First-principles data

[HSE06] titanium ruthenium nickel germanide (Ti2RuNiGe2) [Pmn2_1], (100)-oriented surface, 5.7 Å film: computed band gap = 0.0 eV
[HISS] zirconium manganese boride (ZrMn2B2) [I4/mmm], (100)-oriented surface, 11.8 Å film (remark: doubtful): work function = 4.1 eV
[HSE06+BSE] ScAsO4 (scandium arsenate) [Cmcm]: binding energy of the lowest direct exciton = 0.722 eV, refractive index at 589 nm with excitons = 1.976
[LDA] MgAg2Zn [Fm-3m], Ga substituting for Mg, 1 in 8: density of states within about 0.4 eV of the Fermi level = 0.260 states/eV per atom
[PET-OMat-S (machine-learned potential)] Ru5Co3 [P3m1]: lowest optical phonon at the zone centre (negative if imaginary) = 62.46 cm⁻¹
[PET-OMat-S (machine-learned potential)] Ba2Cd2As3 [C2/m], Zn substituting for Cd (site 2 of 2), 1 in 12: substitution energy = 0.0 eV
[PET-OMat-S (machine-learned potential)] Sc-Cr-W compound ScCr2W3 [Cm]: transverse speed of sound in a polycrystal = 2.466 km/s, elastic Debye temperature = 332.3 K
[r2SCAN] MgPtTe [F-43m], I substituting for Te, 1 in 8: substitution energy = 1.6 eV
[r2SCAN] MnBe5Te6 [Cm]: energy of formation = -0.5 eV/atom
[HISS] cobalt zinc tin oxide (CoZnSnO4) [Imma], neutral point defect Co(i), 28-atom cell: net spin moment of the cell = 13.79 μB, largest spin moment on one atom = 2.665 μB
[PBEsol+DMFT] MnFe3Co [Imm2], (010) surface, 7.0 Å film: computed band gap = 0.0 eV
[HSE06] scandium tin lead sulfide (Sc6SnPbS) [P3m1] (remark: doubtful: it includes the strain energy of another functional's geometry): energy of formation = -0.7 eV/atom
[WC] lanthanum scandium titanium oxide (La2ScTiO6) [P2_1/c], (010)-oriented surface, 11.3 Å film: largest spin moment on one atom = 0.701 μB
[r2SCAN] Ti-Ta-Ru compound Ti4TaRu [C2/m], point defect Zr(Ti) (next to 1 Ru), 1 in 24: density of states within about 0.4 eV of the Fermi level = 1.073 states/eV per atom
[HSE06] Zr2NiCu3Si4 [P-4m2], Pd substituting for Cu (site 1 of 3), 1 in 12: density of states within about 0.4 eV of the Fermi level = 0.219 states/eV per atom
[r2SCAN] magnesium rhodium boride (MgRh3B) [Pm-3m], point defect Ga(B), 25% Ga: density of states within about 0.4 eV of the Fermi level = 0.724 states/eV per atom
[PBEsol] Ba2MgSbO6 [Fm-3m], Mn substituting for Sb, 1 in 4: density of states within about 0.4 eV of the Fermi level = 0.629 states/eV per atom, spin polarisation near the Fermi level = -7.62 %, net spin moment of the cell = 0.780 μB, largest spin moment on one atom = 0.063 μB
[r2SCAN+rVV10] Fe-Rh compound Fe5Rh [C2/m], (100)-oriented surface, 4.3 Å film: net moment = 2.7 μB/atom
[r2SCAN+rVV10] CeRuSn [C2/m]: volume = 23 Å³/atom
[r2SCAN] InNbO4 [Pnc2], Ge substituting for In, 1 in 4: lattice constant a = 5.143 Å, lattice constant b = 4.767 Å, lattice constant c = 5.735 Å, mean distance from the doped site to its 6 nearest neighbours = 1.965 Å, change in volume per atom = -3.643 %
[r2SCAN] orthorhombic ruthenium diboride, point defect Si(Ru), 1 in 8: lattice constant a = 2.881 Å, lattice constant b = 4.631 Å, lattice constant c = 4.000 Å, mean distance from the doped site to its 8 nearest neighbours = 2.148 Å, change in volume per atom = -0.732 %
[r2SCAN] MnAl (manganese aluminum) [Pm-3m], point defect Hf(Mn), 1 in 16: density of states within about 0.4 eV of the Fermi level = 0.505 states/eV per atom, spin polarisation near the Fermi level = -40.43 %, largest spin moment on one atom = 3.515 μB
[HSE06] cesium gallium fluoride (Cs3GaF6) [R-3], (11-20)-oriented surface, 10.1 Å film (remark: doubtful: the cells may differ in a second way, such as a distortion that only some of them made, so their differences needn't come from the stated change): electron affinity = 1.4 eV
[BEEF-vdW] B2 nickel monoaluminide: density of states within about 0.4 eV of the Fermi level = 0.451 states/eV per atom